DFT results

compound  space group  method  magnetization M [μB/atom]
YRu2  P63/mmc  r2SCAN+rVV10  0.04